Simulation summary

We ran r2SCAN+rVV10 on Ba2SiSe2S2 in P21/m, no. 11 and found that its √⟨u²⟩ per Cartesian component for Ba at 298 K is 0.128 Å, its √⟨u²⟩ per Cartesian component for Si at 298 K is 0.108 Å, its √⟨u²⟩ per Cartesian component for Se at 298 K is 0.121 Å and its √⟨u²⟩ per Cartesian component for S at 298 K is 0.143 Å.
We ran r2SCAN+U on Fe3MnO5 in Cmcm, no. 63 and found that its √⟨u²⟩ per Cartesian component for Mn at 298 K is 0.089 Å, its √⟨u²⟩ per Cartesian component for Fe at 298 K is 0.070 Å and its √⟨u²⟩ per Cartesian component for O at 298 K is 0.076 Å.
When ZrNa2Ge2O7 in P-1, no. 2 is calculated with r2SCAN, the √⟨u²⟩ per Cartesian component for Na at 298 K is 0.134 Å, the √⟨u²⟩ per Cartesian component for Zr at 298 K is 0.070 Å, the √⟨u²⟩ per Cartesian component for Ge at 298 K is 0.072 Å and the √⟨u²⟩ per Cartesian component for O at 298 K is 0.104 Å.
We ran r2SCAN on NbYO4 in I41/amd, no. 141 and found that its √⟨u²⟩ per Cartesian component for Y at 298 K is 0.075 Å, its √⟨u²⟩ per Cartesian component for Nb at 298 K is 0.071 Å and its √⟨u²⟩ per Cartesian component for O at 298 K is 0.107 Å.
We ran r2SCAN on Cr4MgSe8 in F-43m, no. 216 and found that its √⟨u²⟩ per Cartesian component for Mg at 298 K is 0.110 Å, its √⟨u²⟩ per Cartesian component for Cr at 298 K is 0.105 Å and its √⟨u²⟩ per Cartesian component for Se at 298 K is 0.103 Å.
When Li5NBr2 in Immm, no. 71 is calculated with r2SCAN, the √⟨u²⟩ per Cartesian component for Li at 298 K is 0.158 Å, the √⟨u²⟩ per Cartesian component for N at 298 K is 0.109 Å and the √⟨u²⟩ per Cartesian component for Br at 298 K is 0.131 Å.
We ran r2SCAN+U on FeBa2Ge2O7 in P-421m, no. 113 and found that its √⟨u²⟩ per Cartesian component for Ba at 298 K is 0.098 Å, its √⟨u²⟩ per Cartesian component for Fe at 298 K is 0.097 Å, its √⟨u²⟩ per Cartesian component for Ge at 298 K is 0.080 Å and its √⟨u²⟩ per Cartesian component for O at 298 K is 0.112 Å.
We ran r2SCAN+rVV10 on Ga2Se3 in I41md, no. 109 and found that its √⟨u²⟩ per Cartesian component for Ga at 298 K is 0.118 Å and its √⟨u²⟩ per Cartesian component for Se at 298 K is 0.134 Å.
We ran r2SCAN+U on BaCo3P4O14 in P21/c, no. 14 and found that its √⟨u²⟩ per Cartesian component for Ba at 298 K is 0.094 Å, its √⟨u²⟩ per Cartesian component for Co at 298 K is 0.081 Å, its √⟨u²⟩ per Cartesian component for P at 298 K is 0.071 Å and its √⟨u²⟩ per Cartesian component for O at 298 K is 0.091 Å.
We ran r2SCAN on AlAg6F12 in R-3, no. 148 and found that its √⟨u²⟩ per Cartesian component for Ag at 298 K is 0.126 Å, its √⟨u²⟩ per Cartesian component for Al at 298 K is 0.107 Å and its √⟨u²⟩ per Cartesian component for F at 298 K is 0.167 Å.
When Cs4Mn2PdF12 in I41/amd is calculated with r2SCAN+U, the √⟨u²⟩ per Cartesian component for Cs at 298 K is 0.140 Å, the √⟨u²⟩ per Cartesian component for Mn at 298 K is 0.117 Å, the √⟨u²⟩ per Cartesian component for Pd at 298 K is 0.101 Å and the √⟨u²⟩ per Cartesian component for F at 298 K is 0.149 Å.
When MoCrGaO6 in P42nm, no. 102 is calculated with r2SCAN+U, the √⟨u²⟩ per Cartesian component for Ga at 298 K is 0.067 Å, the √⟨u²⟩ per Cartesian component for Cr at 298 K is 0.056 Å, the √⟨u²⟩ per Cartesian component for Mo at 298 K is 0.057 Å and the √⟨u²⟩ per Cartesian component for O at 298 K is 0.070 Å.
We ran r2SCAN on FeKS2 in C2/c, no. 15 and found that its √⟨u²⟩ per Cartesian component for K at 298 K is 0.170 Å, its √⟨u²⟩ per Cartesian component for Fe at 298 K is 0.121 Å and its √⟨u²⟩ per Cartesian component for S at 298 K is 0.141 Å.
When trirutile VTa2O6 is calculated with r2SCAN+U, the √⟨u²⟩ per Cartesian component for Ta at 298 K is 0.067 Å, the √⟨u²⟩ per Cartesian component for V at 298 K is 0.061 Å and the √⟨u²⟩ per Cartesian component for O at 298 K is 0.074 Å.
When Zr6C3N2 in C2/m, no. 12 is calculated with r2SCAN, the √⟨u²⟩ per Cartesian component for Zr at 298 K is 0.052 Å, the √⟨u²⟩ per Cartesian component for C at 298 K is 0.062 Å and the √⟨u²⟩ per Cartesian component for N at 298 K is 0.063 Å.
We ran r2SCAN on GdY3O6 in C2 and found that its √⟨u²⟩ per Cartesian component for Gd at 298 K is 0.062 Å, its √⟨u²⟩ per Cartesian component for Y at 298 K is 0.063 Å and its √⟨u²⟩ per Cartesian component for O at 298 K is 0.075 Å.
We ran r2SCAN on RuGaCa2O6 in P21/c, no. 14 and found that its √⟨u²⟩ per Cartesian component for Ca at 298 K is 0.080 Å, its √⟨u²⟩ per Cartesian component for Ga at 298 K is 0.062 Å, its √⟨u²⟩ per Cartesian component for Ru at 298 K is 0.052 Å and its √⟨u²⟩ per Cartesian component for O at 298 K is 0.078 Å.
When Na2GeO3 in Cmc21 is calculated with r2SCAN, the √⟨u²⟩ per Cartesian component for Na at 298 K is 0.112 Å, the √⟨u²⟩ per Cartesian component for Ge at 298 K is 0.079 Å and the √⟨u²⟩ per Cartesian component for O at 298 K is 0.103 Å.
When ordered Ba0.25Ca0.75Te in P63/mmc, no. 194 is calculated with r2SCAN+rVV10, the √⟨u²⟩ per Cartesian component for Ba at 298 K is 0.106 Å, the √⟨u²⟩ per Cartesian component for Ca at 298 K is 0.110 Å and the √⟨u²⟩ per Cartesian component for Te at 298 K is 0.103 Å.
When HgGeTe in P3m1 is calculated with r2SCAN+rVV10, the √⟨u²⟩ per Cartesian component for Hg at 298 K is 0.144 Å, the √⟨u²⟩ per Cartesian component for Ge at 298 K is 0.134 Å and the √⟨u²⟩ per Cartesian component for Te at 298 K is 0.122 Å.
We ran r2SCAN on GaFe5 in Cmmm, no. 65 and found that its √⟨u²⟩ per Cartesian component for Fe at 298 K is 0.072 Å and its √⟨u²⟩ per Cartesian component for Ga at 298 K is 0.076 Å.
When ZrSe2 in P63mc, no. 186 is calculated with r2SCAN+rVV10, the √⟨u²⟩ per Cartesian component for Zr at 298 K is 0.097 Å and the √⟨u²⟩ per Cartesian component for Se at 298 K is 0.087 Å.
When La3In5O12 in Ia-3d is calculated with r2SCAN, the √⟨u²⟩ per Cartesian component for La at 298 K is 0.073 Å, the √⟨u²⟩ per Cartesian component for In at 298 K is 0.073 Å and the √⟨u²⟩ per Cartesian component for O at 298 K is 0.086 Å.
We ran r2SCAN+rVV10 on Cd2KRbP2 in P-3m1, no. 164 and found that its √⟨u²⟩ per Cartesian component for Rb at 298 K is 0.140 Å, its √⟨u²⟩ per Cartesian component for K at 298 K is 0.138 Å, its √⟨u²⟩ per Cartesian component for Cd at 298 K is 0.113 Å and its √⟨u²⟩ per Cartesian component for P at 298 K is 0.130 Å.